Calculated properties

(Al_Ga + H) near the a-SiO2/a-InGaZnO4 interface (model 2), 6.4 Å into the amorphous InGaZnO4 from interface 1 by HSE06 hybrid DFT (remark: one site in one model; not checked against measurements) => detachment energy of hydrogen as a free atom when the Fermi level lies at the valence band edge of amorphous InGaZnO4 5.84 eV, H binding energy with E_F at midgap of a-InGaZnO4 (free-atom reference, positive = bound) 4.53 eV, detachment energy of hydrogen as a free atom when the Fermi level lies at the conduction band edge of amorphous InGaZnO4 3.22 eV
gaseous InOCl, name: chlorooxoindium by ωB97M-V//ωB97X-D3(BJ) (remark: not checked against measurements; spin-contaminated) => VDE of the anion 3.21 eV
bixbyite In2O3 (space group Ia-3), Cu on In's site, charge +1, spin 3/2, on the In site with 6 O at a mean 2.18 Å, about C1 symmetry, nucleus: O with 1 Cu at 2.07 Å and 3 In at 2.18 to 2.26 Å, 2.07 Å from the atom with the most spin by DD-PBE0 on HSE06 geometries (remark: the ground state is unsure) => Fermi contact hyperfine coupling a_iso of ¹⁷O -16.9 MHz, axial component of the ¹⁷O hyperfine tensor, (A∥ − A_iso)/2 -8.20 MHz, ¹⁷O quadrupole coupling constant 3.87 MHz, N↑ − N↓ in the atom's Voronoi cell 0.226 electrons
bare Ru(0001) slab, reaction Ru(chd)(CO)3 → C9H7O3Ru* + H* (by C-H scission; Ru(chd)(CO)3 = tricarbonyl(1,3-cyclohexadiene)ruthenium) at a full inhibitor layer of butanethiol (bound by BuSH → C4H9S* + ½ H2; 5.7 per nm²), 1.57 nm² cell, gas at 10 Pa by transition-state theory on r²SCAN+rVV10 (remark: not checked against measurements; from a constrained structure, not a true saddle; the final products' energy is unknown; with estimated vibrations) => log₁₀ of the net reaction rate per surface site (s⁻¹) at 150 °C, side reactions ignored -65.2, log₁₀ of the net reaction rate per surface site (s⁻¹) at 250 °C, side reactions ignored -53.5, log₁₀ of the net reaction rate per surface site (s⁻¹) at 350 °C, side reactions ignored -45.5
single Bi atom on freestanding pristine monolayer 1T-SnS2 by r²SCAN+rVV10 (remark: not checked against measurements) => through-sheet diffusion barrier from where the atom lands 3.48 eV, penetration barrier through the sheet from the most stable site 3.87 eV
otherwise H-terminated Si(110), reaction Ge2H6(g) → GeH3* + GeH3* (dissociative adsorption) at two bonded surface atoms (bare Si and bare Si), 1.25 nm² cell by r²SCAN+rVV10 (remark: not checked against measurements; other bonds change too; the product isn't quite the equation's) => E(product) − E(separated reactants) -1.16 eV
amorphous SiO2 film surface with an areal OH density of 4.1/nm², reaction O-H* + InCp → O-In* + CpH (InCp = (cyclopentadienyl)indium) at a full inhibitor layer of (dimethylamino)trimethylsilane (bound by SiMe3(NMe2) + H* → SiC3H9* + C2H7N; 2.8 per nm²), less one molecule per cell,, 1.45 nm² cell, gas at 10 Pa by transition-state theory on HSE06-D3(BJ)//r²SCAN+rVV10 (remark: not checked against measurements; one patch of a glass that a learned potential made; the slab has a lower form; with estimated vibrations) => log₁₀ of the net reaction rate per surface site (s⁻¹) at 150 °C, side reactions ignored -1.8, log₁₀ of the net reaction rate per surface site (s⁻¹) at 250 °C, side reactions ignored -1.4, log₁₀ of the net reaction rate per surface site (s⁻¹) at 350 °C, side reactions ignored -1.0
reaction IrF6(g) + B2H6(g) → Ir(s) + 2 BF3(g) + 3 H2(g) by r²SCAN+rVV10//rev-vdW-DF2 (remark: this method missed its lab check, putting depositions too far uphill) => reaction energy (electronic) -12.34 eV, Δ_rG at 200 °C, p_i = 1 bar for every gas -14.41 eV, Δ_rG at 300 °C, p_i = 1 bar for every gas -14.78 eV, Δ_rG at 400 °C, p_i = 1 bar for every gas -15.15 eV
amorphous In-Ga mixed oxide with a molar In-to-Ga ratio of 3:1, In atom (bonded to 5 O; 3.41 Å from the defect) at an O vacancy (charge +2; the missing O was bonded to 1 In and 2 Ga; nearest metals Ga at 2.1 Å, In at 2.3 Å, Ga at 2.8 Å, In at 3.4 Å and Ga at 3.4 Å) by HSE06 on r²SCAN geometries (remark: such values missed their lab check, which had only other elements; a learned potential made the glass; includes a lasting rearrangement of the glass) => C_Q(¹¹⁵In) -151 MHz
Si_2O≡Si• defect near the interface of the La-doped HfO2/SiO2/Si(001) stack, 0.4 Å into the Si from interface 4, the lower (001) face of Si against SiO2, total charge 0, reaction: Si• + H2 → Si-H + H by LC-ωPBE (remark: one path at one site in one model; the released atom ends up bonded, not free; the same calculation in HSE06 missed its lab check) => formation energy of the initial state from the neutral dangling bond and gas-phase H2 0.02 eV, transition-state energy relative to the isolated neutral dangling bond and gas-phase H2 1.05 eV, energy of the final state with respect to the neutral dangling bond plus free H2 -0.70 eV, ΔE of reaction, isolated reactants to isolated products 0.77 eV
gaseous GeH(OH), name: hydrido(hydroxo)germanium by B2GP-PLYP-D3(BJ)//ωB97X-D3(BJ) (remark: not checked against measurements) => vertical ionisation energy (VIE) 9.27 eV, first adiabatic ionization energy 8.97 eV, vertical first electron affinity 0.34 eV, EA_adiab 0.51 eV, VDE of the anion 0.58 eV
gas-phase reaction SbH2(OH) → SbH + H2O by ωB97M-V//PBE0-D3(BJ) (remark: not checked against measurements) => reaction enthalpy change, ΔH_rxn (298 K) 85.0 kJ/mol, Gibbs free energy change of the reaction at 298 K and 1 bar 47 kJ/mol, Gibbs free energy change of the reaction at 500 K and 1 bar 22 kJ/mol, Gibbs free energy change of the reaction at 700 K and 1 bar -4 kJ/mol